First-principles data

Q: What does scalar-relativistic Hartree-Fock give for an isolated pair of neutral Tc and In atoms (lowest electronic state found, relative to the separate atoms) (remark: not checked against measurements)?
A: The pair potential V(r) at r = 2.4 Å is 0.981 eV.

Task: estimate the scalar-relativistic PBE0 result for an isolated system of one neutral titanium atom and one neutral barium atom (pair energy minus the sum of the isolated-atom energies, lowest state found) (remark: not checked against measurements).
Answer: pair potential V(r) at r = 1.3 Å 52.12 eV, pair potential V(r) at r = 1.4 Å 34.93 eV, pair potential V(r) at r = 1.5 Å 23.39 eV, pair potential V(r) at r = 1.6 Å 15.53 eV, pair potential V(r) at r = 1.8 Å 6.568 eV and pair potential V(r) at r = 2 Å 2.521 eV

Task: estimate the scalar-relativistic ωB97M-V result for an isolated pair of neutral Be and Zr atoms (lowest electronic state found, relative to the separate atoms) (remark: not checked against measurements).
Answer: pair potential V(r) at r = 0.1 Å 10963.4 eV, pair potential V(r) at r = 0.125 Å 7564.4 eV, pair potential V(r) at r = 0.15 Å 5465.1 eV, pair potential V(r) at r = 0.2 Å 3174.2 eV, pair potential V(r) at r = 0.25 Å 2056.7 eV and pair potential V(r) at r = 0.3 Å 1417.7 eV

Q: What does scalar-relativistic Hartree-Fock give for an isolated pair of neutral Zn and Mo atoms (lowest electronic state found, relative to the separate atoms) (remark: not checked against measurements)?
A: The pair potential V(r) at r = 0.7 Å is 582.3 eV, the pair potential V(r) at r = 0.8 Å is 341.7 eV, the pair potential V(r) at r = 0.9 Å is 212.0 eV, the pair potential V(r) at r = 1 Å is 136.9 eV, the pair potential V(r) at r = 1.1 Å is 90.44 eV and the pair potential V(r) at r = 1.2 Å is 60.85 eV.

Task: estimate the scalar-relativistic Hartree-Fock result for an isolated system of one neutral molybdenum atom and one neutral tin atom (pair energy minus the sum of the isolated-atom energies, lowest state found) (remark: not checked against measurements).
Answer: pair potential V(r) at r = 1.4 Å 53.12 eV, pair potential V(r) at r = 1.5 Å 36.08 eV, pair potential V(r) at r = 1.6 Å 24.43 eV, pair potential V(r) at r = 1.8 Å 11.21 eV, pair potential V(r) at r = 2 Å 5.019 eV and pair potential V(r) at r = 2.2 Å 2.078 eV

Task: estimate the scalar-relativistic ωB97M-V result for an isolated pair of neutral Cs and Au atoms (lowest electronic state found, relative to the separate atoms) (remark: not checked against measurements).
Answer: pair potential V(r) at r = 1.5 Å 40.19 eV, pair potential V(r) at r = 1.6 Å 26.16 eV, pair potential V(r) at r = 1.8 Å 10.63 eV, pair potential V(r) at r = 2 Å 3.655 eV, pair potential V(r) at r = 2.2 Å 0.412 eV and pair potential V(r) at r = 2.4 Å -1.179 eV

Task: estimate the scalar-relativistic ωB97M-V result for an isolated system of one neutral phosphorus atom and one neutral copper atom (pair energy minus the sum of the isolated-atom energies, lowest state found) (remark: not checked against measurements).
Answer: pair potential V(r) at r = 0.5 Å 838.5 eV, pair potential V(r) at r = 0.6 Å 486.0 eV, pair potential V(r) at r = 0.7 Å 275.4 eV, pair potential V(r) at r = 0.8 Å 156.4 eV, pair potential V(r) at r = 0.9 Å 92.12 eV and pair potential V(r) at r = 1 Å 56.27 eV

Q: What does scalar-relativistic CCSD(T) give for an isolated system of one neutral iron atom and one neutral lutetium atom (pair energy minus the sum of the isolated-atom energies, lowest state found) (remark: not checked against measurements)?
A: The pair potential V(r) at r = 0.3 Å is 10130.1 eV, the pair potential V(r) at r = 0.35 Å is 6719.2 eV, the pair potential V(r) at r = 0.4 Å is 4534.3 eV, the pair potential V(r) at r = 0.8 Å is 359.6 eV, the pair potential V(r) at r = 0.9 Å is 203.2 eV and the pair potential V(r) at r = 1 Å is 118.0 eV.

Task: estimate the scalar-relativistic LDA result for an isolated system of one neutral helium atom and one neutral mercury atom (pair energy minus the sum of the isolated-atom energies, lowest state found) (remark: not checked against measurements).
Answer: pair potential V(r) at r = 0.35 Å 735.0 eV, pair potential V(r) at r = 0.4 Å 519.8 eV, pair potential V(r) at r = 0.45 Å 375.0 eV, pair potential V(r) at r = 0.5 Å 275.5 eV, pair potential V(r) at r = 0.6 Å 156.5 eV and pair potential V(r) at r = 0.7 Å 94.00 eV

Q: What does scalar-relativistic r2SCAN give for an isolated system of one neutral phosphorus atom and one neutral titanium atom (pair energy minus the sum of the isolated-atom energies, lowest state found) (remark: not checked against measurements)?
A: The pair potential V(r) at r = 0.45 Å is 981.8 eV, the pair potential V(r) at r = 0.5 Å is 734.3 eV, the pair potential V(r) at r = 0.6 Å is 441.5 eV and the pair potential V(r) at r = 0.7 Å is 284.5 eV.

Q: What does scalar-relativistic Hartree-Fock give for an isolated system of one neutral rubidium atom and one neutral tellurium atom (pair energy minus the sum of the isolated-atom energies, lowest state found) (remark: not checked against measurements)?
A: The pair potential V(r) at r = 0.7 Å is 985.3 eV, the pair potential V(r) at r = 0.8 Å is 600.4 eV, the pair potential V(r) at r = 0.9 Å is 378.8 eV, the pair potential V(r) at r = 1 Å is 250.1 eV, the pair potential V(r) at r = 1.1 Å is 171.1 eV and the pair potential V(r) at r = 1.2 Å is 119.4 eV.

Q: What does scalar-relativistic ωB97M-V give for an isolated system of one neutral argon atom and one neutral potassium atom (pair energy minus the sum of the isolated-atom energies, lowest state found) (remark: not checked against measurements)?
A: The pair potential V(r) at r = 0.45 Å is 1072.9 eV, the pair potential V(r) at r = 0.5 Å is 813.9 eV, the pair potential V(r) at r = 0.6 Å is 502.3 eV, the pair potential V(r) at r = 0.7 Å is 332.3 eV, the pair potential V(r) at r = 0.8 Å is 219.4 eV and the pair potential V(r) at r = 0.9 Å is 143.9 eV.

Q: What does scalar-relativistic PBE0 give for an isolated pair of neutral Si and Ga atoms (lowest electronic state found, relative to the separate atoms) (remark: not checked against measurements)?
A: The pair potential V(r) at r = 1.8 Å is 0.480 eV, the pair potential V(r) at r = 2 Å is -1.505 eV and the pair potential V(r) at r = 2.2 Å is -2.321 eV.

Q: What does scalar-relativistic MP2 give for an isolated system of one neutral strontium atom and one neutral hafnium atom (pair energy minus the sum of the isolated-atom energies, lowest state found) (remark: not checked against measurements)?
A: The pair potential V(r) at r = 0.45 Å is 4483.3 eV, the pair potential V(r) at r = 0.5 Å is 3205.2 eV, the pair potential V(r) at r = 0.6 Å is 1671.3 eV, the pair potential V(r) at r = 0.7 Å is 941.5 eV, the pair potential V(r) at r = 0.8 Å is 565.1 eV and the pair potential V(r) at r = 0.9 Å is 350.5 eV.

Task: estimate the scalar-relativistic CCSD(T) result for an isolated system of one neutral aluminum atom and one neutral tin atom (pair energy minus the sum of the isolated-atom energies, lowest state found) (remark: not checked against measurements).
Answer: pair potential V(r) at r = 1.2 Å 46.44 eV, pair potential V(r) at r = 1.3 Å 31.42 eV, pair potential V(r) at r = 1.4 Å 21.42 eV, pair potential V(r) at r = 1.5 Å 14.53 eV, pair potential V(r) at r = 1.6 Å 9.650 eV and pair potential V(r) at r = 1.8 Å 3.581 eV

Task: estimate the scalar-relativistic ωB97M-V result for an isolated system of one neutral arsenic atom and one neutral zirconium atom (pair energy minus the sum of the isolated-atom energies, lowest state found) (remark: not checked against measurements).
Answer: pair potential V(r) at r = 0.7 Å 631.6 eV, pair potential V(r) at r = 0.8 Å 383.6 eV, pair potential V(r) at r = 0.9 Å 244.8 eV, pair potential V(r) at r = 1 Å 159.9 eV, pair potential V(r) at r = 1.1 Å 105.1 eV and pair potential V(r) at r = 1.2 Å 68.71 eV